gas-phase formation of Nb(HCOO)I₄ and HI from NbI₅ and HCOOH by protonolysis by ωB97X-D3(BJ) -> entropy of activation at 298 K and 1 bar (singlet pathway, from separated reactants) -163.5 J/(mol K), ZPE contribution to ΔH‡ relative to the separated reactants on the singlet surface -10.4 kJ/mol
gas-phase reaction Hf(N(CH3)2)3Cp + Si(NH2)4 → Hf(NHSi(NH2)3)(N(CH3)2)2Cp + HN(CH3)2, second reactant: a molecular model of an amino group; surface modeled: silicon nitride by ωB97X-D3(BJ) (remark: another of the model's groups binds in the highest saddle, which may lie too low) -> entropy of activation at 298 K and 1 bar (singlet pathway, from separated reactants) -229.3 J/(mol K), ZPE contribution to ΔH‡ relative to the separated reactants on the singlet surface 2.0 kJ/mol